First-principles data

r2SCAN+rVV10 run on Al(111) with 0.9 Cl per nm² on its terrace, etch step *AlCl + *Cl → AlCl2(g) (the Al is an adatom, and takes Cl from the terrace), 1.10 nm² cell (remark: the saddle may be that of another motion) finished: Al-Cl distance at the transition state (a bond that the reaction forms) = 3.68 Å, lower bound on the transition state's imaginary frequency = 38 cm-1